Simulation summary

Q: What does r2SCAN+rVV10 give for germanium (100) surface, initially bare with p(2×2) buckled dimers, with 9.4 × 10¹⁴ Br atoms/cm² adsorbed (1.28 nm² cell) (remark: a rebuilt layer, which a real surface needn't reach; from a provisional projection)?
A: The mean Br-Ge ICOHP (added Br bonded to 1 Ge) is -5.69 eV and the mean Br-Ge bond order ICOBI (added Br bonded to 1 Ge) is 0.90.